r²SCAN predicts that a neutral Si vacancy in A15 Nb3Si (Pm-3n) (Si-rich) (remark: ends as Nb on Si's site beside a vacancy of Nb) has a formation energy of 3.46 eV. r²SCAN predicts that the neutral Al vacancy in theta-Al2Cu (I4/mcm, No. 140) (Al-rich limit) has a formation energy of 1.35 eV. r²SCAN gives a neutral Zr vacancy in ZrNi2Si2 (I4/mmm) (Zr-rich) a formation energy of 4.46 eV. r2SCAN+rVV10 predicts that the neutral W vacancy in SSeW (P-3m1, No. 164) (W-rich limit) has a formation energy of 5.87 eV. r²SCAN predicts that the neutral C vacancy in Al5C3N (P63/mmc, No. 194) (2a site (0, 0, 0), C-rich conditions) has a formation energy of 3.45 eV. r²SCAN gives the neutral Y vacancy in intermetallic Y11Sn10 (I4/mmm, No. 139) (16n site at (0, 0.33, 0.4), Y-rich conditions) a formation energy of 2.27 eV. r²SCAN gives the neutral Ca vacancy in calcium vanadium oxide CaV2O6 (C2/m, No. 12) (Ca-rich limit) a formation energy of 11.45 eV. r²SCAN predicts that the neutral Sr vacancy in CrB-type SiSr (Sr-rich limit) has a formation energy of 1.98 eV. r²SCAN gives a neutral Mg vacancy in normal spinel Mg2SnO4 (Fd-3m) (Mg-rich) a formation energy of 10.25 eV. r²SCAN predicts that the neutral Nb vacancy in niobium chromium silicide Nb4Cr2Si5 (Ibam, No. 72) (8j site at (0.24, 0.44, 0), Nb-rich conditions) has a formation energy of 2.33 eV. r²SCAN gives the neutral La vacancy in lanthanum rhodium silicide LaRh2Si2 (I4/mmm, No. 139) (La-rich limit) a formation energy of 4.04 eV. r2SCAN+rVV10 predicts that the neutral Sb vacancy in S3Sb2 (C2/m, No. 12) (under Sb-rich conditions, 4i site with fractional coordinates 0.01, 0, 0.29) (remark: ends as S on Sb's site beside a vacancy of S) has a formation energy of 2.03 eV. r²SCAN predicts that the neutral B vacancy in B2Mo5P (I4/mcm, No. 140) (B-rich limit) has a formation energy of 1.73 eV. r²SCAN predicts that the neutral Sr vacancy in strontium cobalt arsenide SrCo2As2 (I4/mmm, No. 139) (Sr-rich limit) has a formation energy of 2.82 eV. r²SCAN predicts that the neutral Se vacancy in AgCa2FeO3Se (P4/nmm, No. 129) (Se-rich limit) (remark: Another defect let the crystal relax to a form that is 8 meV per atom lower, so the crystal is unstable at 0 K, and these numbers are for the undistorted form) has a formation energy of 2.10 eV. r2SCAN+U predicts that the neutral O vacancy in aluminum tungsten oxide AlWO4 (C2/m, No. 12) (under O-rich conditions, 4i site with fractional coordinates 0.38, 0, 0.22) (remark: may be in an excited spin state) has a formation energy of 5.68 eV. r²SCAN gives the neutral Zn vacancy in sodium zinc zirconium fluoride NaZnZr2F11 (C2/m, No. 12) (Zn-rich limit) a formation energy of 9.90 eV. r²SCAN gives the neutral Pt vacancy in intermetallic Sc8PtAu2 (C2/m, No. 12) (Pt-rich limit) a formation energy of 4.06 eV. r2SCAN+rVV10 predicts that a neutral H vacancy in C6H8CoO4 (C2/c) (site 8f at 0.23 0.2 0.28, H-rich) has a formation energy of 2.10 eV. r²SCAN gives a neutral Pd vacancy in Y3Pd5 (Cmcm) (site 8g at 0.22 0.78 0.25, Pd-rich) a formation energy of 1.64 eV. r²SCAN gives the neutral Mg vacancy in magnesium niobium sulfide MgNb2S4 (Pnnm, No. 58) (Mg-rich limit) a formation energy of 1.23 eV. r²SCAN gives the neutral Ge vacancy in orthorhombic GeSr2 (Ge-rich limit) a formation energy of 2.94 eV. r²SCAN gives the neutral O vacancy in zincite (OZn) (O-rich limit) a formation energy of 4.10 eV. r2SCAN+U predicts that the neutral O vacancy in α-CrO4P (16j site at (0.22, 0.14, 0.56), O-rich conditions) has a formation energy of 4.72 eV.